DFT results

Within r2SCAN+U, MgAl2TiO6 (R3) is found to have a crystal density of 3.96 g/cm3 and an E_hull (compound itself excluded from the hull) of 43 meV/atom. W₄K₄O₁₃ (P4/mmm) was studied in r2SCAN, where its crystal density equals 6.58 g/cm3, its E_hull (compound itself excluded from the hull) equals 20 meV/atom, its cohesion energy equals 5.78 eV per atom and its electronic density of states at the Fermi level N(EF) equals 0.16 per eV per atom. Within r2SCAN+rVV10, GeMoAs₂₃Te₂₄Se₂₃ (P1) is found to have a crystal density of 5.38 g/cm3, an E_hull (compound itself excluded from the hull) of 78 meV/atom, a cohesion energy of 2.84 eV per atom and an electronic density of states at the Fermi level N(EF) of 0.00 per eV per atom. Within r2SCAN+rVV10, CuKRbP (Pbcm) is found to have a crystal density of 3.38 g/cm3, an E_hull (compound itself excluded from the hull) of 2 meV/atom and a cohesion energy of 2.77 eV per atom. Within r2SCAN+rVV10, Al₂InSb₃ (Imm2) is found to have a crystal density of 4.79 g/cm3, an E_hull (compound itself excluded from the hull) of 9 meV/atom and a cohesion energy of 3.30 eV per atom. CsH2S3 (P1) was studied in r2SCAN+rVV10, where its crystal density equals 2.52 g/cm3, its E_hull (compound itself excluded from the hull) equals 35 meV/atom and its cohesion energy equals 2.95 eV per atom. Within r2SCAN+rVV10, Gd3NTe3 (P21/c) is found to have a crystal density of 7.17 g/cm3, an E_hull (compound itself excluded from the hull) of -5 meV/atom and a cohesion energy of 5.34 eV per atom. In experiments on V2Cu2O7 (β (ziesite), C2/c), the density is 3.86 g/cm³ (measured specific gravity, synthetic). V₂Cu₂O₇ (C2) was studied in r2SCAN+U+rVV10, where its crystal density equals 3.92 g/cm3 and its E_hull (compound itself excluded from the hull) equals 19 meV/atom. Within r2SCANh, Ti₈CoLu₁₅O₄₀ (P1) (without spin polarization) is found to have a crystal density of 7.06 g/cm3. Within r2SCAN+rVV10, KCdF3 (Pnma) is found to have a crystal density of 4.66 g/cm3, an E_hull (compound itself excluded from the hull) of 11 meV/atom and a cohesion energy of 3.70 eV per atom. LaIn₅B₆O₁₈ (P-3) was studied in r2SCAN, where its crystal density equals 5.35 g/cm3, its E_hull (compound itself excluded from the hull) equals 12 meV/atom and its cohesion energy equals 5.92 eV per atom. Within r2SCAN, Mg₂₃Er₆ (Fm-3m) is found to have a crystal density of 3.69 g/cm3, an E_hull (compound itself excluded from the hull) of 13 meV/atom and an electronic density of states at the Fermi level N(EF) of 0.57 per eV per atom.